Calculated properties

Compound, Space group, Case, lab value, Theory, Remark, Mean electron effective mass [electron masses]
Pb₂ZrO₂Se₂, "I4/mmm, #139", "+3% [110] uniaxial strain, lateral dimensions fixed", -, HSE06, -, 0.30
Au2GeSe3, Cmc21, -, -, rev-vdW-DF2, -, 0.30
Ca₃Sc₂O₆, "I4/mmm, #139", with the lattice vectors of Ca₃Al₂O₆, -, mBEEF, doubtful, 1.33
Mg3Zn5S6Te2, P3m1, -, -, HISS+SOC, -, 0.25
AgAuZnSiS₄, "I4̄, #82", "biaxially strained by +2% in the (001) plane, cell otherwise fixed", -, GGA-PBEsol, -, 0.13
Cs₂SiF₆, "Fm3̄m, #225", -, -, LDA, -, 0.49
Sr₂BiSbO₆, "R3̄, #148", pressure: 8 GPa, -, HSE06, -, 0.47
orthorhombic tridymite (SiO2), C2221, +3.6% shear strain between [001] and [100], "SiO2 (amorphous): electron mass = 0.5 m_e (film, tunnelling effective mass, thermally grown thin oxide, Fowler-Nordheim tunnelling)", PBEsol+D3, -, 0.64